DFT results

Calculations on Rb2TmYSe4 (P2/m) with r2SCAN+rVV10 yield an electron mass (along b) of 0.48 m_e, an electron mass (at 4° from a) of 0.50 m_e and an electron mass (at 4° from the normal to the ab plane) of 0.70 m_e.
Calculations on trigonal CsPbYI6 (No. 149) with r2SCAN+rVV10 yield a hole mass (in the ab plane) of 3.5 m_e and a hole mass (along c) of 5.2 m_e.
With HSE06, we obtain for triclinic Tl2PbCuF6 (No. 2) a calculated least direct gap of 4.13 eV and a calculated band gap with spin-orbit coupling of 4.08 eV.
With r2SCAN+rVV10, we obtain for orthorhombic Ge2SeS (No. 26) an electron mass (along c) of 0.15 m_e, an electron mass (along b) of 0.74 m_e and an electron mass (along a) of 1.0 m_e.
Calculations on orthorhombic TiBi4 (No. 72) with r2SCAN+rVV10 yield a volume of 28.5 Å³ per atom.
With r²SCAN, we obtain for Mg3PdIn2 (Cmmm) a plasma frequency of 6.23 eV, a rms Fermi velocity of 9.56 ×10⁵ m/s, a resistivity times mean free path of 13.0 ×10⁻¹⁶ Ω m², a lowest plasma frequency of 5.72 eV, a highest plasma frequency of 6.68 eV and a resistivity times mean free path along best axis of 11.5 ×10⁻¹⁶ Ω m².
Calculations on LaY3Au2 (Pmc21) with r²SCAN yield a reflectance (450 nm) of 47 %, a reflectance (550 nm) of 54 %, a reflectance (633 nm) of 56 % and a reflectance (650 nm) of 56 %.
With r²SCAN, we obtain for SrCa2Au2 (Cmc21) an absorption of a small sphere in water (400 to 700 nm) of 56 μm²/μm³ and an absorption of a small sphere in water (700 to 1350 nm) of 5.6 μm²/μm³.
With r²SCAN, we obtain for tetragonal BaPd2GeSb (No. 129) a mean Bader charge (Ba) of 1.28 e, a mean Bader charge (Pd) of -0.59 e, a mean Bader charge (Ge) of -0.01 e and a mean Bader charge (Sb) of -0.08 e.
With r²SCAN, we obtain for cubic Sr3Rh4Ga4 (No. 217) a states at the Fermi level per eV per atom of its element (Sr 4d) of 0.32, a states at the Fermi level per eV per atom of its element (Rh 4d) of 0.44, a states at the Fermi level per eV per atom of its element (Ga 4s) of 0.049 and a states at the Fermi level per eV per atom of its element (Ga 4p) of 0.40.
With r²SCAN, we obtain for orthorhombic Sr2UN3 (No. 70) an electron mass (along a) of 0.70 m_e, an electron mass (along c) of 0.91 m_e and an electron mass (along b) of 1.1 m_e.
Calculations on rhombohedral Sc3Co7Ni2 (No. 166) with r2SCAN+SOC yield a magnetic anisotropy constant of 2.12 MJ/m³, a magnetic anisotropy energy of 0.30 meV per magnetic atom, a magnetic anisotropy field of 7.2 T, a magnetic hardness parameter of 2.22, a bound on the energy product of 108 kJ/m³ and a spin magnetisation of 0.74 T.
Calculations on tetragonal NbRhIr2 (No. 123) with r²SCAN yield an elastic constant (C11) of 524 GPa, an elastic constant (C12) of 203 GPa, an elastic constant (C13) of 223 GPa, an elastic constant (C33) of 510 GPa, an elastic constant (C44) of 240 GPa and an elastic constant (C66) of 237 GPa.
Calculations on monoclinic Ag2PbAuCl8 (No. 10) with HSE06 yield a calculated gap of one spin of 0.89 eV.
Calculations on tetragonal MgPt5Bi (No. 123) with r²SCAN yield an absorption of a small sphere in water (400 to 700 nm) of 12 μm²/μm³ and an absorption of a small sphere in water (700 to 1350 nm) of 3.1 μm²/μm³.
With r²SCAN, we obtain for Ba6Al5N (R-3c) a mean Bader basin volume (Ba) of 32.5 Å³, a mean Bader basin volume (Al) of 37.4 Å³ and a mean Bader basin volume (N) of 20.0 Å³.
Calculations on monoclinic C5H3NOS (No. 14) with r2SCAN+rVV10 yield a nearest neighbours (H–O) of 0.99 Å, a nearest neighbours (C–H) of 1.08 Å, a nearest neighbours (C–N) of 1.16 Å, a nearest neighbours (C–O) of 1.34 Å, a nearest neighbours (C–C) of 1.38 Å and a nearest neighbours (C–S) of 1.70 Å.
With r²SCAN, we obtain for trigonal Y2CmN3 (No. 164) a mean Bader basin volume (Y) of 13.1 Å³, a mean Bader basin volume (Cm) of 17.4 Å³ and a mean Bader basin volume (N) of 15.7 Å³.
Calculations on rhombohedral CeAg8Se6 (No. 148) with r²SCAN yield a nearest neighbours (Ag–Se) of 2.61 Å and a nearest neighbours (Ce–Se) of 2.91 Å.
Calculations on tetragonal MnCoIr6 (No. 123) with r²SCAN yield an absorption of a small sphere in water (400 to 700 nm) of 7.5 μm²/μm³ and an absorption of a small sphere in water (700 to 1350 nm) of 2.4 μm²/μm³.
Calculations on monoclinic KCuCo3O8 (No. 12) with r2SCAN+U yield a magnetisation of 0.066 T.
Calculations on monoclinic AgTiO(AsO4) (No. 15) with r²SCAN yield an electrons per atom (filled shells, As 4p) of 1.2, a band centre from the valence band top (filled shells, As 4p) of -6.23 eV, an electrons per atom (filled shells, O 2p) of 4.9 and a band centre from the valence band top (filled shells, O 2p) of -3.73 eV.
With r2SCAN+U, we obtain for ferberite (iron tungstate) (No. 13) an electron effective mass of 3.70 electron masses.
With r²SCAN, we obtain for tetragonal Y2Pd3AgGa4 (No. 115) a states at the Fermi level per eV per atom of its element (Y 4d) of 0.87, a states at the Fermi level per eV per atom of its element (Pd 4d) of 0.24, a states at the Fermi level per eV per atom of its element (Ag 4d) of 0.096, a states at the Fermi level per eV per atom of its element (Ga 4s) of 0.038 and a states at the Fermi level per eV per atom of its element (Ga 4p) of 0.55.